compound  symmetry  system  method  remark  surface energy [J/m^2]
HfRuSb  F-43m  (110) surface, 13.2 Å film  TM  doubtful: it includes the strain energy of another functional's geometry  1.76
HfPd₂Au  P4/mmm  (110)-oriented surface, 7.3 Å thick  TM  doubtful: it includes the strain energy of another functional's geometry  1.71
Ba₂ThCu₂S₅  C2/m  (010)-oriented surface, 8.1 Å thick  N12  doubtful: it includes the strain energy of another functional's geometry  0.63
YWB4  Pbam  (010) surface, 17.4 Å film  DFT-r2SCAN  -  2.69
TiNbMo5  Fmm2  (010) surface, 11.2 Å film  DFT-r2SCAN  -  2.71
MgPtIn₄  I4/mcm  (100)-oriented surface, 3.4 Å thick  DFT-PBEsol  -  0.78
AgCuO₂  P2₁/c  (010)-oriented surface, 8.2 Å thick  DFT-PBEsol  -  1.15
La4Ag2O  I4/mmm  (100) surface, 12.4 Å film  HSEsol  doubtful: it includes the strain energy of another functional's geometry  0.94